Simulation summary

Calculations on the (100) surface of Mg2Pd5Al [Pbam] (8.1 Å film) with r2SCAN+SOC yield a work function of 4.08 eV. With B3PW91, we obtain for BaCoS2O8 [C2/m] a computed band gap of 4.40 eV. With r2SCAN+SOC, we obtain for a substitutional Pb impurity at the Al site (next to 6 Al and 6 Ga) in Ga2Al3 [R-3m, No. 166] (sublattice concentration 1/21) a density of states within about 0.4 eV of the Fermi level of 0.353 states/eV per atom. With r2SCAN, we obtain for Li6AsPS2Se6 [Cm, No. 8] a hole mass (harmonic mean over directions) of 1.147 m_e and an energy of mixing from Li3PSSe3 and Li3AsSSe3 in the Cm structure of 0.360 meV/atom. Calculations on a neutral vacancy on the Te sublattice in Cu4TeSe5 [Pmmn, No. 59] (supercell size: 40 atoms, reference: pure elements) with LDA (remark: doubtful: it includes the strain energy of another functional's geometry) yield a formation energy of 0.82 eV. With r2SCAN, we obtain for Ag substituting for Ru in BaLaRu2Ge2 [P4mm] (1 in 8) a lattice constant a of 4.318 Å, a lattice constant c of 8.014 Å, a mean distance from the doped site to its 4 nearest neighbours of 2.647 Å and a change in volume per atom of 0.168 %. Calculations on neutral Ti on the Sn site (site 2 of 3) in TiSn3NbS10 [P3m1, No. 156] (supercell size: 45 atoms, reference: pure elements) with rVV10 yield a formation energy of -2.40 eV. With r2SCAN+D3(BJ), we obtain for a sheet of WMo3Se4Te4 [Cm] (3 layers) a cleavage energy of 0.54 J/m². With PBEsol, we obtain for Ga2SSe2 [Cm, No. 8] a mean electron effective mass of 0.14 electron masses. Calculations on the (101) surface of NiCu4Al5 [P4/mmm] (11.6 Å film) with PBEsol yield a density of states within about 0.2 eV of the Fermi level of 0.312 states/eV per atom. With r2SCAN, we obtain for a substitutional Ge impurity at the In site in HfPdIn2 [P4/mmm, No. 123] (sublattice concentration 1/16) a lattice constant a of 3.186 Å, a lattice constant c of 7.572 Å, a mean distance from the doped site to its 13 nearest neighbours of 3.011 Å and a change in volume per atom of -0.851 %. With HSEsol, we obtain for SrLaIr2Ga2(11-20) [P-3m1, No. 164] (slab thickness = 8.6 Å) a density of states within about 0.2 eV of the Fermi level of 0.462 states/eV per atom.